Computed values

Compound, Space group, System, Functional, Remark, Average displacement of first-nearest-neighbor atoms away from the defect site [angstrom], Maximum host-atom displacement [angstrom]
Cd7S5Se2, #119, "neutral vacant sulfur site (Va(S)) (site 2 of 3), 28-atom cell", hybrid DFT (HSE06), -, -0.210, 0.788
B2 ZnTi, #221, "neutral vacant zinc site (Va(Zn)), 32-atom cell", DFT (r2SCAN), -, -0.119, 0.119
ordered Hf0.5Zr0.5PdCuAl, #115, "neutral vacant hafnium site (Va(Hf)), 32-atom cell", DFT (r2SCAN), -, -0.472, 1.029
Ta2EuO6, #123, "neutral vacant oxygen site (Va(O)) (6-fold site), 36-atom cell", DFT (PBEsol), -, 0.034, 0.081
CuNi4Sc, #216, "neutral antisite scandium on the copper sublattice (Sc(Cu)), 24-atom cell", DFT (r2SCAN), -, 0.035, 0.114
SnZrRa2O6, #225, "neutral vacant zirconium site (Va(Zr)), 40-atom cell", DFT (r2SCAN), -, 0.119, 0.141
Cr2VScO6, #146, "neutral antisite chromium on the scandium sublattice (Cr(Sc)), 40-atom cell", hybrid DFT (HSE06), -, -0.078, 0.103
HfMnMgSe4, #74, "neutral vacant hafnium site (Va(Hf)), 28-atom cell", DFT (PBEsol), -, 0.004, 0.332
Ac4CoCl5, C2/m, "neutral Ac vacancy (6-fold site), 30-atom cell", DFT (r2SCAN), -, -0.112, 0.650
Rh2PtSn, P4/mmm, "neutral Sn vacancy, 32-atom cell", DFT (r2SCAN), -, -0.044, 0.066
Ta3MoSi2C6, P3m1, "neutral C vacancy (site 2 of 6), 48-atom cell", DFT (r2SCAN), -, -0.185, 0.258
Zn5Mg2Te7, #44, "neutral vacant tellurium site (Va(Te)) (site 4 of 4), 28-atom cell", DFT (r2SCAN), -, -0.065, 1.091
GaNi2AgF8, #65, "neutral vacant fluorine site (Va(F)) (2-fold site), 24-atom cell", DFT (r2SCAN), -, -0.059, 0.985
RuAsP, #10, "neutral vacant arsenic site (Va(As)), 24-atom cell", DFT (r2SCAN), -, 0.104, 0.164
PdPtCoV, #119, "neutral vacant cobalt site (Va(Co)), 32-atom cell", DFT (r2SCAN), doubtful, -0.006, 0.022
ordered NbW2.5Mo2.5, #12, "neutral vacant niobium site (Va(Nb)), 36-atom cell", DFT (r2SCAN), -, -0.035, 0.040